the W-Ir compound WIr7 (space group Fm-3m, cubic) was studied in LAK, where its density of states within about 0.4 eV of the Fermi level equals 0.647 states/eV per atom.